Calculated properties

cubic CaZnSn (110) surface (No. 216), 4.7 Å slab | r2SCAN | WF 2.93 eV
orthorhombic MoIr2 (001) surface (No. 63), 10.9 Å slab | LDA | density of electronic states g(E) within roughly 0.2 eV on either side of the Fermi level 0.907 states/eV per atom